Calculated properties

Sb4P3I3, sheet
functional: HSE06@PBE
calculated band gap: 0.99 eV